Simulation summary

| Formula | Space group | Case | Functional | Remark | Theoretical band-gap energy [eV] | experiment |
|---|---|---|---|---|---|---|
| MgCN2 | R-3m | -3% uniaxial strain along [0001], other dimensions held | evGW0@r²SCAN | - | 6.7 | - |
| NiCa2N2 | I4/mmm | - | PBEsol+U+SOC | - | 1.1 | - |
| TiZr2C2 | P4/mbm | - | WC | - | 0.0 | - |
| YbKBr3 | Pm-3m | (111) in-plane biaxial strain of +0.75% | ωB97X | 4f levels left out | 9.3 | - |
| PbMg3SrN4 | P1 | Cm ordered phase, 36% dissimilar pairs | B1WC | doubtful: a label or description may not fit the structure that was computed | 1.5 | - |
| SnPdF6 | R-3m | - | r²SCANh | - | 2.0 | - |
| SnNbS2Se2 | P-3m1 | - | v2-sregTM | - | 0.0 | - |
| La2NTeF | C2/m | - | r2SCAN | - | 1.8 | - |
| In2O2ClBr | Pmm2 | using the Tl2O2ClBr cell parameters | HSE06+D3 | - | 3.3 | - |
| Al2Ga5InP2As6 | Fmm2 | (001) in-plane biaxial strain of -3% | PBEsol | - | 0.8 | - |
| AuNaS2 | Cmcm | - | HSE06 | - | 1.3 | - |
| Cu2TlCsBr4 | I222 | - | HSEsol | doubtful: this method may have relaxed the cell to another structure than the given one | 4.0 | - |
| ZrIn2F6 | P-31m | P = 3 GPa | rev-vdW-DF2 | - | 2.2 | - |
| SrPbPBr | R3m | using the BaSrPBr cell parameters | PBEsol | - | 1.2 | - |
| β-WB | Cmcm | +1.6% uniaxial strain along [010] | LDA | - | 0.0 | unstrained WB (β, orthorhombic Bf CrB-type, Cmcm): band gap 0 eV (metallic, no gap) |
| Sc3TeS2 | P-3m1 | P = 3 GPa | HSE06+D3(BJ) | - | 0.0 | - |